orthorhombic B₃AlP₃As (Pmm2) | PBEsol+D3 (remark: doubtful: it includes the strain energy of another functional's geometry) | E_f: -0.2 eV per atom
TlSe-type KInS₂ | PBEsol | E_f: -1.0 eV per atom
tetragonal Sc₃RuAg₂ (P4/mmm) | SCAN (remark: doubtful: it includes the strain energy of another functional's geometry) | E_f: -0.5 eV per atom
cubic WRu₂Cu (Fm3̄m) | HSE06 | E_f: 0.0 eV per atom
TiRuAuPt (Pmmm) | TPSS | E_f: -0.4 eV per atom
trigonal BaCaZn₂In₂ (P3̄m1) | PET-OMat-S (machine-learned potential) | E_f: -0.4 eV per atom
orthorhombic TaBiV₂O₁₀ (Amm2) | r2SCAN | E_f: -2.0 eV per atom
tetragonal HgZnTe₂ (P4̄m2) | MACE-MPA-0 (machine-learned potential) | E_f: -0.3 eV per atom
orthorhombic PbSnS₂ (Amm2) | vdW-DF-C09 | E_f: -0.7 eV per atom
Ti4N (Pm-3m) | WC | E_f: -0.8 eV per atom
Pt4S2SeOTe4 (Cm) | HSE06 (remark: doubtful: it includes the strain energy of another functional's geometry) | E_f: -0.3 eV per atom
Y4ZnSi3 (P4/mmm) | mBEEF (remark: doubtful: it includes the strain energy of another functional's geometry) | E_f: -0.4 eV per atom
trigonal RbCsZn₂As₂ (P3̄m1) | r2SCAN | E_f: -0.6 eV per atom
monoclinic AlInSi₂O₇ (C2) | MACE-MPA-0 (machine-learned potential) | E_f: -2.7 eV per atom
MgAgS2O6 (C2/m) | HSE06 | E_f: -1.3 eV per atom
tetragonal SrAgIrGe₂ (I4̄m2) | PBEsol | E_f: -0.4 eV per atom
hexagonal Ba₃La (P6̄m2) | HSE06 | E_f: 0.1 eV per atom
HfAuZn2 (F-43m) | vdW-DF3-opt2 | E_f: -0.3 eV per atom
tetragonal MgBe₂ZnSe₄ (P4̄2m) | HSE06 | E_f: -1.0 eV per atom
orthorhombic NH₄At (Imm2) | PBEsol | E_f: -0.5 eV per atom
orthorhombic Hf₂Sn (Cmmm) | r²SCAN+rVV10 | E_f: -0.4 eV per atom
cubic Sc₃Al (Pm3̄m) | LDA | E_f: -0.3 eV per atom
Ba2ZrGeO6 (Fm-3m) | PBEsol | E_f: -2.9 eV per atom
Hg4SSe2Te (Pmm2) | PET-OMAD-S (machine-learned potential) | E_f: -0.2 eV per atom